{"formula": "(2×1) Si(100) with one hydrogen atom chemisorbed on each atom of the surface dimers", "case": "etch step (*Si)2(*SiH)CF + HF(g) → (*Si)2CHF + *SiHF (HF breaking the C-Si dimer bond; C in place of the reacting Si atom), 1.18 nm² cell", "xc": "HSE06-D3(BJ)//r2SCAN+rVV10 with a ωB97M-V cluster correction", "remark": "r2SCAN+rVV10 missed its lab check on barriers", "activation barrier (from the adsorbed state) [eV]": 1.90, "transition-state energy (relative to the separated reactants) [eV]": 1.62, "reverse barrier [eV]": 3.81}
{"formula": "TiN(111), with a full layer of O in the places of the next N, and H on one O in three", "case": "reaction O-H* + SiMe3(NMe2) → O-SiMe3* + HNMe2 (first ligand exchange), 0.93 nm² cell", "xc": "rev-vdW-DF2//r2SCAN+rVV10", "remark": "r2SCAN+rVV10 missed its lab check on barriers; a higher saddle may lie on the way; the saddle covers only a later part of the step", "activation barrier (from an intermediate) [eV]": 1.49, "transition-state energy (relative to the separated reactants) [eV]": 0.33, "reverse barrier (from the adsorbed products) [eV]": 1.48, "overall barrier (largest rise from any state to a later one, desorption included) [eV]": 1.49}